First-principles data

## monoclinic HfO$_2$, C$_{\mathrm{O}}$-Ti$_{\mathrm{Hf}}$ associate, charge +2, at a 3-fold site of O, C1 symmetry, local vibrational mode: the only one
PBEsol at r²SCAN's lattice results
remark: its lab check passed, but had no case like this
harmonic wavenumber: 898 cm-1

## Si(110) with 100% of its topmost atoms present as Si–H (one H each), band of the Mo-Cl stretch of Cl bonded to Mo (mixed with the motion of the slab's own bonds; one mode per cell) at the reacting site after the step Si-H* + MoO2Cl2 → Si-MoO2Cl* + HCl, in-plane cell area of 1.3 nm²
DFT-PBEsol results
remark: the product may have lower forms
harmonic wavenumber: 442 cm-1

## amorphous SiO2 with 4.1 OH per nm², band of the bend of OH bonded to Si (mixed with the Si-O stretch of OH bonded to Si; motion of the slab's own bonds; the highest in wavenumber of 4 such; one mode per cell) at the reacting site after the step O-H* + O-MoCl4* → (O)2MoCl3* + HCl (earlier: MoCl5 binds at O-H and loses Cl as HCl), 1.5 nm² cell
rev-vdW-DF2 results
remark: such values missed their lab check in r2SCAN+rVV10; one small patch, and a learned potential made the glass; the product may have lower forms
harmonic wavenumber: 1042 cm-1

## β-Si$_3$N$_4$(0001) (NH$_2$: 6.0 nm⁻², NH: 6.0 nm⁻²), band of the symmetric N-H stretch of hydrogen-bonded NH2 bonded to Si (one mode per cell) at the reacting site after the step N-H* + HfCp(NMe2)3 → N-Hf(C5H5)(NMe2)2* + HNMe2, in-plane cell area of 1.5 nm²
r²SCAN+rVV10 results
remark: such values missed their lab check in r2SCAN+rVV10; the product may have lower forms
harmonic wavenumber: 3438 cm-1
harmonic wavenumber with D in place of H: 2487 cm-1

## 4H-SiC, O$_{\mathrm{C}}$-O$_{\mathrm{C}}$ associate, 4H polytype, charge 0, C1 symmetry, local vibrational mode: the 2nd highest of 2, in a phonon gap
PBEsol at r²SCAN's lattice results
remark: its lab check passed, but had no case like this
harmonic wavenumber: 656 cm-1

## GaAs, point defect P$_{\mathrm{Ga}}$, charge +1, Td symmetry, local vibrational mode: the only one, 3-fold degenerate
DFT-r2SCAN results
remark: the cell may be too small; may lie within the host's longitudinal optical band
harmonic wavenumber: 299 cm-1
harmonic wavenumber (64-site cell, one k-point): 311 cm-1

## bare α-Al2O3(0001), band of the Hf-Cl stretch of Cl bonded to Hf (one mode per cell) at the reacting site after the step HfCl4 → HfCl3* + Cl*, 1.4 nm² cell
rev-vdW-DF2 results
remark: such values missed their lab check in r2SCAN+rVV10; the product may have lower forms; less sure, as it couples to atoms that were held
harmonic wavenumber: 369 cm-1